DFT results

orthorhombic Pd3CuGa2 (Ibam, No. 72) | r2SCAN | Ga 4p orbital occupancy per atom 2.1 | band center ε_4p − EF of occupied Ga states -3.59 eV